* diamond cubic Si (Fd-3m), Mn on Si's site, charge -2, spin 5/2, about Td symmetry, nucleus: Si with 4 Si at 2.34 to 2.36 Å, 5.96 Å from the atom with the most spin, mean of 12 alike: PBEsol on HSE06 geometries (remark: the isotropic part lacks core polarization) ²⁹Si isotropic hyperfine coupling constant -6.40 MHz, anisotropic ²⁹Si hyperfine constant b (A∥ = a + 2b) -0.23 MHz